{"compound": "hydroxylated (111) surface of MgO bearing 13.1 bridging OH groups per nm², following replacement of 9.8 of these groups per nm² with chlorine", "system": "reaction OH(surface) + 1/2 Cl2(g) → Cl(surface) + 1/2 O2(g) + 1/2 H2(g), 0.92 nm² slab cell", "method": "RPBE//r2SCAN+rVV10", "remark": "not checked against measurements; a rebuilt layer, which a real surface needn't reach; this coverage is unstable against its neighbours, or a lower structure was missed", "average reaction energy from zero to this coverage [eV]": 1.67}
{"compound": "Li–F pair (neutral atoms, isolated)", "system": "energy: CM frame, scattering: classical, potential: repulsive part, state: lowest found", "method": "scalar-relativistic Hartree-Fock", "remark": "not checked against measurements", "momentum-transfer cross section at 100 eV [Å²]": 0.989, "momentum-transfer cross section at 300 eV [Å²]": 0.395, "momentum-transfer cross section at 1000 eV [Å²]": 0.135, "momentum-transfer cross section at 3000 eV [Å²]": 0.0403}
{"compound": "pristine Mo(110)", "system": "surface Mo atom (bonded to 10 Mo, and to C of the adsorbate; level with the adsorbate-free surface's top heavy atom; one of 3 alike) beside the adsorbed product of the step ZnEt* → Zn* + Et* (earlier: ZnEt2 dissociates at its bond to Et), at a coverage of 0.89/nm²", "method": "r2SCAN on r2SCAN+rVV10 geometries", "remark": "the product may have lower forms", "ground-state QTAIM charge of Mo [e]": 0.11, "Q_Bader of Mo (final state, incl. core-hole charge) [e]": -0.32, "peak-to-peak variation of the initial-state molybdenum 3d5/2 shift among like atoms [eV]": 0.09}
{"compound": "one Cu atom on suspended graphene with a H-saturated double vacancy, each of its 4 edge atoms bearing one H", "system": "TS for passing through the sheet", "method": "r2SCAN+rVV10", "atom–sheet distance, measured from the sheet's mid-plane [Å]": 0.00, "Bader charge of Cu [e]": 0.67, "distance of closest approach between Cu and C atoms [Å]": 2.03, "distortion energy of the sheet [eV]": 2.24}